First-principles data

We ran r²SCAN on the (0001) facet of trigonal Pt2AuTe3 in P-3m1 (15.3 Å thick) and found that its electron work function is 4.95 eV.

When the (11-20) facet of rhombohedral AgCuZn2 in R-3m (4.1 Å thick) is calculated with GGA-PBEsol, the electron work function is 3.98 eV.

We ran r²SCAN on the (110) facet of tetragonal MgMo4Ir5 in P4/mmm (3.9 Å thick) and found that its electron work function is 4.58 eV.

We ran r2SCAN+D3(BJ) on a sheet of monoclinic ZrTaSnSe6 in Cm (2 ML) (remark: doubtful) and found that its electron work function is 5.38 eV.